First-principles data

Al₃Au₄ (space group I4/mmm), (110) face, 7.3 Å thin film / HSE06 / calculated Eg: 0.0 eV
Fe2Co2Al (space group R-3m) / EAM (force field) / elastic constant C44: 59.17 GPa / Poisson's ratio (Voigt–Reuss–Hill average): 0.307 / longitudinal acoustic velocity (polycrystalline average): 5.851 km s⁻¹ / polycrystalline transverse sound velocity: 3.090 km s⁻¹ / elastic Debye temperature θD: 448.3 K
Zr₁₂Si₄O₃₁F (space group Cm) / HSE06 / calculated widest DOS gap near the Fermi level EF: 4.635 eV / calculated HOMO-LUMO energy gap ΔEHL: 0.901 eV / largest on-site spin moment: 0.473 μ_B
TiZr₃N₄ (space group I4/mmm), (100) face, 11.2 Å thin film / r2SCAN+SOC / mean density of states in a window of roughly ±0.2 eV centred on EF: 0.382 states/eV per atom
AlGa₇Sb₈ (space group Pmm2), neutral vacancy on the Ga sublattice (site 1 of 5), 32 atoms per supercell / HSE06 / calculated widest DOS gap near the Fermi level EF: 0.618 eV / calculated HOMO-LUMO energy gap ΔEHL: 0.000 eV
BiCu₃Ba₂O₆ (space group P4/mmm), (101) face, 11.0 Å thin film / r2SCAN / mean NN distance: 2.044 Å / slab thickness between the outermost nuclei: 9.684 Å / shortest nearest-neighbor distance: 1.765 Å
CrNaSe₂ (space group R3m), (112̄0) face, 5.6 Å thin film / rMS-RPBEl / calculated Eg: 0.0 eV
calcia, Ag dopant on a Ca site, site fraction 1/27 / PBEsol / substitution energy E_sub: 6.3 eV
δ-WN (space group P-6m2), B substituting for N, 1 in 18 / r2SCAN / substitution energy E_sub: -1.5 eV
B20 RuGe, Te dopant on a Ge site, site fraction 1/16 / r2SCAN / lattice constant a: 4.887 Å / average bond length at the dopant site (13 nearest neighbors): 2.880 Å / volume change per atom: 2.054 %
Cd2HgO3 (space group R-3m), (10-10) surface, 4.9 Å film / HSE06 / WF: 5.2 eV
Te₄O₉ (space group R3̄), Sb dopant on a Te site (6-fold site), site fraction 1/8 / r2SCAN+D3(BJ) (remark: doubtful) / cell spin magnetic moment: 0.999 μ_B
Ca₅SrS₆ (space group C2/m), Se dopant on a S site (site 1 of 2), site fraction 1/18 / HSE06 / calculated widest DOS gap near the Fermi level EF: 3.387 eV / calculated HOMO-LUMO energy gap ΔEHL: 3.387 eV
SrZrGe2O7 (space group C2), Cl substituting for O (site 3 of 4), 1 in 21 / HSE06 / lattice constant a: 7.264 Å / b: 9.062 Å / c-axis lattice parameter: 4.988 Å / mean separation between the doped site and its nearest neighbour (NN): 2.568 Å / volume change per atom: 4.387 %
Co₂FeCr (space group C2/m) / PBEsol / enthalpy of formation: 0.0 eV per atom
Ta5VCN5 (space group P3m1), neutral Ta vacancy (site 4 of 5), 48-atom cell / r2SCAN+rVV10 / mean density of states in a window of roughly ±0.4 eV centred on EF: 0.241 states/eV per atom